Simulation summary

| Crystal | Space group | Case | Theory | Remark | Result |
|---|---|---|---|---|---|
| rhombohedral InF₃ | R3̄c, No. 167 | -3% equibiaxial strain in (0001) | r2SCAN | doubtful | hole effective mass m_h* harmonically averaged over directions 3.255 m_e |
| hexagonal Mg₂Y₂O₅ | P6₃/mmc, No. 194 | - | PBEsol | doubtful | hole effective mass m_h* harmonically averaged over directions 1.468 m_e |
| triclinic IBr₃ | P1̄, No. 2 | at a pressure of 2 GPa | rev-vdW-DF2 | - | hole effective mass m_h* harmonically averaged over directions 1.817 m_e |
| monoclinic C₂H₈N₄O₃ | P2₁/c, No. 14 | at a pressure of 0.5 GPa | vdW-DF-C09 | doubtful | hole effective mass m_h* harmonically averaged over directions 4.073 m_e |
| Li2HfSSe2 | C2/m | - | WC | - | hole effective mass m_h* harmonically averaged over directions 0.630 m_e |
| rhombohedral SnGe₆Se₃Te₄ | R3m, No. 160 | +0.75% equibiaxial strain in (0001) | r²SCAN+rVV10 | - | hole effective mass m_h* harmonically averaged over directions 1.360 m_e; elastic strain energy 0.831 meV atom⁻¹; half-trace of the in-plane stress tensor (compression negative) 0.712 GPa |
| Ba2WO5 | Pnma | - | r2SCAN | - | hole effective mass m_h* harmonically averaged over directions 5.383 m_e |
| rhombohedral YSc₂In₂N₅ | R3m, No. 160 | ε_[0001] = +0.75%, uniaxial | PBEsol | - | hole effective mass m_h* harmonically averaged over directions 0.409 m_e; elastic strain energy 0.614 meV atom⁻¹; σ_uniaxial (tensile > 0) 2.314 GPa |
| orthorhombic PbH₃Br | Cmc2₁, No. 36 | at a pressure of 7.5 GPa | HSE06+D3 | doubtful | hole effective mass m_h* harmonically averaged over directions 0.644 m_e |
| monoclinic Ga₂S₃ | Cc, No. 9 | +3.38% [001]/[010] shear strain | GLLB-SC | - | hole effective mass m_h* harmonically averaged over directions 0.907 m_e |
| tetragonal Bi₄Sn₃O₁₂ | I4/mmm, No. 139 | constrained to the Bi₄Ti₃O₁₂ lattice | r²SCAN+D3(BJ) | - | hole effective mass m_h* harmonically averaged over directions 1.214 m_e |
| Ca3SbBrCl2 | P4/mmm | - | BEEF-vdW | - | hole effective mass m_h* harmonically averaged over directions 0.395 m_e; isotropic shear modulus μ (Hill approximation) 20.42 GPa; E_Hill 50.20 GPa; elastic stiffness coefficient c11 69.97 GPa; elastic stiffness coefficient c12 10.05 GPa |